Computed values

When an In atom (bonded to 6 O; 3.94 Å from the defect) at an O vacancy with one H 4.2 Å away (charge -1; as H on metal; the missing O was bonded to 2 In and 2 Ga; the metals nearest to the vacant site are In at 1.6 Å, Zn at 1.8 Å, Ga at 1.9 Å, Ga at 3.1 Å and Ga at 3.6 Å) in a-In–Ga–Zn–O with cation ratio In:Ga:Zn = 2:3:1 is calculated with DFT (r2SCAN) (remark: not checked against measurements; a learned potential made the glass; it may ionize in a larger cell; metals trap two of the electrons, and in HSE06 such forms are almost never as stable as charge +1; without the cell's charged background, about 0.2 eV higher per unit of positive charge; with the core hole its sign may differ), the initial-state chemical shift of the In 1s binding energy from its mean in the defect-free film is 0.11 eV and the In 1s binding energy shift without final-state effects, relative to the same atom in the absence of the defect is -0.03 eV.

When the etch step CH3Cl(g) → CH3 (on 1 O) + Cl (on 1 Al), with the surface's O-Al and O-Al formed, and O-Al parted (CH3Cl breaking its C-Cl bond) on amorphous-phase Al₂O₃ with a clean, unfunctionalized surface (1.11 nm² surface cell) is calculated with r²SCAN+rVV10 (remark: one patch of a glass that a learned potential made), the zero-point vibrational energy (ZPVE) correction to the barrier height from the adsorbed state is -0.06 eV, the ZPE correction to the transition-state energy relative to the separated reactants is -0.01 eV, the ΔE_ZPE of adsorption into the pre-reaction state is 0.04 eV and the ZPE correction to ΔE_rxn (product relative to separated reactants) is 0.05 eV.

When the band of the antisymmetric Hf-O stretch of OH bonded to two Hf (3 modes per cell) at the reacting site after the step O-H* + HfCl4 → O-HfCl3* + HCl on hydroxylated m-HfO₂(001) with 7.6 bridging OH/nm² (cell area 1.1 nm²) is calculated with rev-vdW-DF2 (remark: such values missed their lab check in r2SCAN+rVV10; the product may have lower forms; less sure, as it couples to atoms that were held), the intensity-weighted mean harmonic frequency is 542 cm⁻¹.

We ran LAK on r²SCAN geometries on InN (P63mc) with Sn on 2.78% of the In sites (8.9×10²⁰ cm⁻³) (periodic array of neutral dopants, at the undoped r2SCAN lattice, no spin-orbit coupling) (remark: not checked against measurements) and found that its Fermi energy measured from the bottom of the conduction band is 1.521 eV.

When HCHO* → HCO* + H* on EtCp-precovered Rh(111) (1.9 EtCp/nm²) (surface cell area 1.57 nm²) is calculated with harmonic transition-state theory on RPBE//rev-vdW-DF2, the log10 k_fwd (s⁻¹) at 200 °C is 12.2, the log10 k_fwd (s⁻¹) at 300 °C is 12.3, the log10 k_fwd (s⁻¹) at 400 °C is 12.4 and the log10 of the backward rate constant in site⁻¹ s⁻¹ at 300 °C and unit coverages is 6.6.

When Y substituting for W in amorphous Ni₅₅W₄₅ (sample mean, one value per site) is calculated with RPBE on r²SCAN geometries (remark: not checked against measurements; a learned potential made the glass; only 1 site gave a value), the substitutional energy with respect to bulk yttrium and bulk tungsten is 0.28 eV.

We ran DFT (PBEsol) on sphalerite-type ZnO with Mn occupying 33.3% of the cation sublattice (0 GPa, Zn₃₂Mn₁₆O₄₈ quasirandom supercell, single configuration) (remark: not checked against measurements; an electronic state is unsure) and found that its unit-cell edge length a is 4.597 angstrom.

We ran DFT (r2SCAN) on P6_3mc InN with a substitutional O_N concentration of 4.5×10²⁰ cm⁻³ (1.39% of N sites) (periodic charge-neutral doping, pristine r2SCAN lattice constants, SOC not included) (remark: the same calculation in HSE06 missed its lab check) and found that its shift of the absorption onset to higher energy on filling the rigid bands of the undoped host with as many electrons is 1.357 eV, its m*_e,opt of the undoped host in the RBA at matched carrier density is 0.334 m₀ and its bare plasma energy for the same number of electrons in the rigid bands of the undoped host is 1.36 eV.

When Nᵢ-Nᵢ in AlN (charge +2, Cs symmetry, local vibrational mode: the 2nd highest of 4, shared by the defect's N and N) is calculated with HSE06 at r²SCAN's lattice, the harmonic vibrational frequency is 1398 cm⁻¹.

When the aqueous cleavage of the Si-N bond of SiF3-NHSi(CH3)3 (a cluster model of SiCN) by F⁻ (3 further explicit waters, etchant at 1 mol/L, associative path) is calculated with B3LYP-D4/C-PCM (remark: this method missed its lab check; ωB97M-V's Si-N barriers are far below those from measured etch rates), the rise in G at 25 °C evaluated between the same two points as the ωB97M-V barrier is 48.0 kJ/mol.

When the fourth transition state in the aqueous cleavage of the Si-O bond of SiF3-OAl(OH)3⁻ (a cluster model of a silicate of Al) by HF (3 further explicit waters, etchant at 1 mol/L, associative path; at this point: H transfer) is calculated with ωB97M-V/SMD//B3LYP-D4, the WBI of the Si–O bond to the leaving group is 0.42, the intrinsic atomic orbital (IAO) charge on the Si center is 2.00 e and the IAO atomic charge on the departing O atom is -0.86 e.

When gaseous MoH2(EtCp)I is calculated with r²SCAN-D4//ωB97X-D3(BJ), the E(triplet) − E(singlet) is 28.4 kJ/mol.